Formula & System & Functional & Remark & Al 2p3/2 XPS chemical shift vs. gas-phase Al(CH3)2Cl (its Al bonded to 2 C and Cl) [eV] \\
\hline
clean (0001)-oriented α-Al$_{2}$O$_{3}$ surface & Al atom (bonded to 2 C and Cl, and to 3 O of the surface) of intact adsorbed AlMe2Cl, adsorbed at a surface density of 0.73 × 10¹⁴ per cm² & PBEsol ΔSCF on r2SCAN+rVV10 geometries & not checked against measurements & -0.56 \\